Calculated properties

NaBaPuCl6 (P-31c) / r2SCAN+U / electric field gradient (EFG) Vzz at sodium nuclei 0.07 ×10²¹ V/m² / electric field gradient asymmetry η at the sodium nucleus 0.11 / absolute value of eQV_zz/h at the sodium nucleus 0.175 MHz / frequency of the uppermost Na NQR line 0.088 MHz / electric field gradient (EFG) Vzz at barium nuclei -0.40 ×10²¹ V/m² / electric field gradient asymmetry η at the barium nucleus 0.04
Ti2Pd9Cu (P4/mmm) / DFT-r2SCAN / R at λ = 450 nm 64 % / R at λ = 550 nm 65 % / R at λ = 633 nm 65 % / R at λ = 650 nm 66 %
K3I2Br (Immm) / r2SCAN+rVV10 shifted to the HSE06 gap / static refractive index n(0) 1.69 / optical permittivity ε_opt 2.86 / n at 589 nm 1.73 / birefringence in the long-wavelength limit 0.002 / birefringence at a wavelength of 589 nm 0.002 / constringence 30
LaPt6Ge3Si (P-6m2) / DFT-r2SCAN / unscreened Drude plasma energy 2.81 eV / minimum unscreened plasma energy over polarizations 2.47 eV / first (lowest) plasmon energy 16.75 eV / solar energy absorption of an opaque layer 47 % / luminous transmittance T_lum for a 10 nm thin film 28 % / width of the energy range where the principal components of Re ε differ in sign 0.00 eV
K2AgMoBr6 (R-3m) / r2SCAN+U+rVV10 / ⟨q_Bader⟩(K) 0.89 e / ⟨q_Bader⟩(Ag) 0.54 e / ⟨q_Bader⟩(Mo) 1.51 e / ⟨q_Bader⟩(Br) -0.64 e
Mn3B7O13F boracite / DFT-HSE06 / magnitude of the largest Mn magnetic moment within atomic spheres 4.24 Bohr magnetons
Li7Nb12O24 (P-1) / DFT-r2SCAN / cell volume per atom 10.9 Å³ per atom
LaRh2Pt (R-3m) / DFT-r2SCAN / g(EF) 0.48 per eV per atom
YPd2Zn5 (Immm) / DFT-r2SCAN / occupation n_4d per Y atom 2.3 / EF-referenced center of mass of the occupied Y 4d partial DOS -2.13 eV / occupation n_4d per Pd atom 9.5 / EF-referenced center of mass of the occupied Pd 4d partial DOS -3.41 eV / occupation n_3d per Zn atom 10 / EF-referenced center of mass of the occupied Zn 3d partial DOS -7.40 eV
Y4Bi2SbAs (P2/m) / r2SCAN+rVV10 / modulus of rigidity (G) 41.8 GPa / Young's modulus (Y) 104 GPa / Poisson's ratio ν 0.24 / ρ_calc 6.95 g/cm³ / bulk modulus B 66.7 GPa / universal anisotropy factor AU 0.96
C14H12Br4Hg2N4 (P-1) / r2SCAN+rVV10 / mean Hg Bader volume 22.8 Å3 / mean C Bader volume 10.5 Å3 / mean N Bader volume 11.9 Å3 / mean H Bader volume 6.3 Å3 / mean Br Bader volume 37.3 Å3
CaCu2Sn (P63/mmc) / DFT-r2SCAN / plasma frequency 5.19 eV / RMS Fermi velocity 7.91 ×10⁵ m/s / ρ0 × λ 15.6 ×10⁻¹⁶ Ω m² / lowest free-carrier plasma energy 3.04 eV / largest principal value of ωp 5.98 eV / resistivity scaling figure of merit ρλ for the best axis 12.4 ×10⁻¹⁶ Ω m²